First-principles data

AlGaCu2Se2S2 [No. 5], H interstitial defect (H_i), in the growth limit that most favours this defect
functional: r2SCAN with HSE06 band edges
formation energy with Fermi level at valence band top (charge +1): 0.94 eV
formation energy with Fermi level at valence band top (charge 0): 2.00 eV
formation energy with Fermi level at valence band top (charge -1): 3.15 eV